LaScSe3 (Pnma) by HSE06 -> calculated electronic band gap 0.57 eV
O4Se3Yb4 (#12) by HSE06 -> calculated electronic band gap 0.00 eV
lanthanum cobalt germanide (LaCo4Ge4) (#87) by r2SCAN -> calculated electronic band gap 0.00 eV
P6PrSi2 (#36) by HSE06 (remark: 4f levels left out) -> calculated electronic band gap 1.42 eV
copper aluminum silicide (Cu5AlSi) (#63) by r2SCAN -> calculated electronic band gap 0.00 eV
La2CoCu2 (C2/m) by r2SCAN -> calculated electronic band gap 0.00 eV
Cs3Sn2Br9 (P-3m1) by HSE06 -> calculated electronic band gap 0.00 eV
potassium strontium cadmium antimonide (KSr2Cd2Sb3) (#62) by HSE06 -> calculated electronic band gap 0.66 eV